DFT results

Sr₂LaFe₃O₉ [#164], ε_biax = -1% in the (0001) plane by SevenNet-l3i5 (machine-learned potential) => energy relative to the unstrained cell 1.600 meV/atom, mean in-plane stress, positive in tension -2.164 GPa
H-type La₂Si₂O₇ [#2], uniaxial [010] strain of -0.8% by MACE-MPA-0 (machine-learned potential) => energy relative to the unstrained cell 0.399 meV/atom, uniaxial stress, positive in tension -1.179 GPa
tetragonal TiIr, uniaxial [001] strain of -0.8% by PBEsol (remark: doubtful) => energy relative to the unstrained cell 1.099 meV/atom
ZrRh₄Ga₃ [#166], +2% (0001) biaxial strain, out-of-plane dimension fixed by PET-MAD-S 1.6 (machine-learned potential) => energy relative to the unstrained cell 14.13 meV/atom, mean in-plane stress, positive in tension 7.359 GPa
Y₄HfRh₅ [#123], uniaxial [001] strain of +1.5% by PET-OMat-S (machine-learned potential) => energy relative to the unstrained cell 1.089 meV/atom, uniaxial stress, positive in tension 1.139 GPa
Pd₂Pt₂Al [#139], under uniaxial strain of +3% in the [100] direction, other dimensions fixed by MACE-MPA-0 (machine-learned potential) => energy relative to the unstrained cell 10.45 meV/atom, uniaxial stress, positive in tension 6.994 GPa
Ba2IrO4 [I4/mmm], +1.6% biaxial strain in the (100) plane by PET-MAD-S 1.6 (machine-learned potential) => energy relative to the unstrained cell 3.495 meV/atom, mean in-plane stress, positive in tension 2.264 GPa
Ti₃InN [#221], ε_biax = -1.2% in the (111) plane by r2SCAN => energy relative to the unstrained cell 1.514 meV/atom, mean in-plane stress, positive in tension -1.868 GPa
AgCuHgSnTe₄ [#82], uniaxial [100] strain of -1.5% by SevenNet-0 (machine-learned potential) => energy relative to the unstrained cell 0.384 meV/atom, uniaxial stress, positive in tension -0.243 GPa
Pb₅SnSe₆ [#164], uniaxial [0001] strain of +2% by PET-OMAD-S (machine-learned potential) => energy relative to the unstrained cell 1.065 meV/atom, uniaxial stress, positive in tension 0.609 GPa
Cs₂NaLi₂Br₅ [#1], uniaxial [100] strain of +3% by PET-OMAD-S+D3(BJ) (machine-learned potential) (remark: doubtful) => energy relative to the unstrained cell 1.380 meV/atom, uniaxial stress, positive in tension 0.475 GPa
RaPtCl₆ [#166], +1.5% (0001) biaxial strain, out-of-plane dimension fixed by PET-MAD-S 1.6 (machine-learned potential) => energy relative to the unstrained cell 1.395 meV/atom, mean in-plane stress, positive in tension 0.521 GPa